Computed values

Compound & Space group & Method & DOS(E$_{F}$) (with SOC) [per eV per atom] \\
\hline
SrCaFeSnO6 & F-43m & r2SCAN+U & 0.14 \\